Simulation summary

compound  symmetry  system  method  remark  result
PbMn2I6  C2/m  neutral Pb-on-I antisite (next to 1 Mn and 2 Pb), 36-atom cell  rVV10  -  cell spin magnetic moment 39 μB; maximum spin magnetic moment on a single atom 4.526 μB
Mg4SrZn  Pmma, No. 51  Ag dopant on a Mg site (next to 6 Mg, 4 Sr and 2 Zn), 1/16 substitution  r²SCAN+SOC  -  density of electronic states g(E) within roughly 0.4 eV on either side of the Fermi level 0.462 states/eV per atom
AgF6Rb2Sc  R-3, No. 148  Ti dopant on a Sc site, 1/4 substitution  DFT (r2SCAN)  -  cell spin magnetic moment 1 μB; maximum spin magnetic moment on a single atom 0.779 μB
TiCu2  Cmcm  -  SevenNet-l3i5 (machine-learned potential)  -  formation energy per atom -0.13 eV atom⁻¹
Fe3Co2Ni7  C2  -  DFT (r2SCAN)  -  net magnetization 1.44 μB per atom
AgCuGaInSe4  I-4, No. 82  Hg dopant on an In site, 1/4 substitution  PET-OMAD-S (machine-learned potential)  -  substitution energy 0.91 eV
Ga2In2S3Te3  -  nanosheet  DFT-PBEsol  doubtful  electron affinity χ 4.90 eV
Sr3HfGe2O9  P-3m1  P substituting for O (next to 1 Ge and 1 Hf), 1 in 27  hybrid DFT (HSE06)  -  calculated largest E_g near the Fermi energy 1.873 eV; calculated highest occupied to lowest unoccupied eigenvalue gap 1.873 eV; cell spin magnetic moment 1 μB; maximum spin magnetic moment on a single atom 0.383 μB
Pd2PtZr  P4/mmm, No. 123  -  DFT (r2SCAN)  -  a 3.984 Å; unit-cell parameter c 4.049 Å
Br3ClGeRb2  Immm, No. 71  neutral Cl-site vacancy, calculated in a cell of 35 atoms  vdW-DF2  doubtful  cell spin magnetic moment 0.332 μB; maximum spin magnetic moment on a single atom 0.101 μB
(101) FeRh2Ti3 surface  P4/mmm, No. 123  5.6 Å slab  HISS  doubtful: it includes the strain energy of another functional's geometry  surface energy 2.72 J/m2
MgLa2Pd3As4  P-4m2  neutral La vacancy, 40-atom cell, from the pure elements  PET-MAD-S 1.6 (machine-learned potential)  -  formation enthalpy 3.96 eV
BC2F2LiO4  Cmcm, No. 63  Cl dopant on an O site (site 1 of 2), 1/16 substitution  WC  -  calculated highest occupied to lowest unoccupied eigenvalue gap 0.767 eV
MoCoSi  F-43m  Pt substituting for Co, 1 in 8  DFT-PBEsol  doubtful: the average over energy may be far from the value at the Fermi level itself, and can even change the other way  density of electronic states g(E) within roughly 0.4 eV on either side of the Fermi level 1.056 states/eV per atom
Y3Sc2Al3O12  Ia-3d  neutral Y-on-Sc antisite, 80-atom cell, from the pure elements  DFT-PBEsol  -  formation enthalpy 0.62 eV
Ag3TeS3  P21/m  -  PET-OMat-S (machine-learned potential)  -  formation energy per atom 0.03 eV atom⁻¹
CuF6Y  R-3, No. 148  -  DFT-PBEsol  -  maximum spin magnetic moment on a single atom 1.158 μB
Ba2IrLuO6  Fm-3m, No. 225  Pb dopant on an Ir site, 1/4 substitution  DFT-PBEsol  -  substitution energy 1.10 eV
1T-HfTe2  P-3m1  Sc substituting for Hf, 1 in 9  BEEF-vdW  doubtful  density of electronic states g(E) within roughly 0.4 eV on either side of the Fermi level 0.219 states/eV per atom
(010) GaIn4P4Sb surface  Imm2, No. 44  4.2 Å slab  hybrid DFT (HSE06)  -  calculated smallest direct gap 1.249 eV
(11-20) AlCCrTa surface  P-6m2, No. 187  6.0 Å slab  PET-OMat-S (machine-learned potential)  -  surface energy 2.49 J/m2
Cu4Hf3Si2  P-62m, No. 189  -  r²SCAN+SOC  -  density of electronic states g(E) within roughly 0.2 eV on either side of the Fermi level 0.307 states/eV per atom
AlBaPd2  R-3m, No. 166  neutral Pd-site vacancy, calculated in a cell of 52 atoms  DFT-PBEsol  -  density of electronic states g(E) within roughly 0.4 eV on either side of the Fermi level 0.477 states/eV per atom
Cd3SeTe2  Cc, No. 9  I dopant on a Se site, 1/6 substitution  vdW-DF2  doubtful: it includes the strain energy of another functional's geometry  substitution energy 0.24 eV